First-principles data

Compound & Symmetry & System & Theory & Result \\
\hline
SrSnSe$_2$ & R$\bar{3}$m & - & r²SCAN & lattice parameter a 4.367 Å; c-axis length 21.48 Å; density 5.116 g/cm3; avg. NN distance r$_{NN}$ 3.081 Å \\
MgZnPbSnS4 & P2/m & -1.2% uniaxial strain along [010] & r²SCAN & lattice parameter a 6.757 Å; lattice constant b 3.824 Å; c-axis length 6.912 Å; density 5.352 g/cm3; avg. NN distance r$_{NN}$ 2.681 Å; shortest center-to-vertex distance in the Pb coordination polyhedron 2.938 Å \\